First-principles data

Task: estimate the r2SCAN+rVV10 result for one Zn atom on free-standing monolayer 1T-HfS2 with one S vacancy in the upper face (where it lands from above).
Answer: Bader charge of Zn 0.08 e, Hirshfeld magnetic moment of Zn 0.00 Bohr magnetons, total magnetic moment 0 Bohr magnetons and closest Zn–Hf distance 3.02 Å

Q: What does harmonic transition-state theory on r2SCAN+rVV10//rev-vdW-DF2 give for the elementary step H2O* → OH* + H* on Br-covered Mo(110) with 6.2 preadsorbed Br atoms per nm² (supercell area of 1.12 nm²) (remark: the same calculation in rev-vdW-DF2 missed its lab check on clean surfaces' barriers; any barrier to entering the layer is left out)?
A: The log10 of the reactive sticking probability at 300 °C, assuming no blocking by the layer is -0.6.

Task: estimate the PBE0-D3(BJ) result for the gas-phase reaction Ti(OMe)3(OiPr) → Ti(OMe)3 + OiPr.
Answer: r(Ti-O), leaving ligand, reactant geometry 1.792 Å, total Mayer-Wiberg bond order to the leaving ligand 0.97, relaxed force constant of the bond that breaks 350 N/m, q_Bader(leaving ligand) in the reactant -0.57 e and vertical electronic dissociation energy (unrelaxed fragments) 454 kJ/mol

Task: estimate the r2SCAN meta-GGA result for a Zn atom (with a share of the trapped electrons; neighbours O at 2.02, 2.02 and 2.03 Å; nearest metal In at 2.50 Å; 5.41 Å from the defect) at an O vacancy holding one H (charge -1; as H on metal; the missing O was bonded to 1 In and 3 Zn; nearest metals Zn at 1.7 Å, Zn at 1.9 Å, Zn at 2.6 Å, In at 3.1 Å and Ga at 3.3 Å) in amorphous InGaZnO4 (remark: not checked against measurements; a learned potential made the glass; metals trap two of the electrons, and in HSE06 such forms are almost never as stable as charge +1; without the cell's charged background, about 0.2 eV higher per unit of positive charge; with the core hole its sign may differ).
Answer: Zn 1s XPS binding energy shift (initial-state approximation) referenced to the mean of all Zn sites in the defect-free film 0.83 eV and change in the atom's initial-state Zn 1s binding energy on introducing the defect 0.33 eV